Li<sub>3</sub>InGa<sub>2</sub>S<sub>6</sub>, two-dimensional crystal | DFT (PBE) (remark: doubtful: it includes the strain energy of another functional's geometry) | formation energy: -0.81 eV/atom
CuAgAl [Pmmm] | PET-OMat-S (machine-learned potential) | formation energy: 0.23 eV/atom
CuGa<sub>5</sub>Se<sub>8</sub> [P-42m] | PET-OMat-S+D3(BJ) (machine-learned potential) | formation energy: -0.53 eV/atom
LaFe4P12 [Im-3] | PET-OMat-S (machine-learned potential) | formation energy: -0.64 eV/atom